DFT results

When gamma-Si3N4 (Fd-3m) is calculated with DFT (PBEsol), the unit-cell parameter a is 7.766 Å. As measured, it has a = 7.738 Å (spinel-type high-pressure modification).
When a Si dopant on an In site (site 2 of 3) in In3GaSe3S (P3m1) (1 out of 12) is calculated with PBE+D3(BJ), the unit-cell parameter a is 3.913 Å, the length of lattice vector c is 16.15 Å, the average bond length at the dopant site (4 nearest neighbors) is 2.440 Å and the atomic volume change ΔΩ/Ω0 is -1.075 %.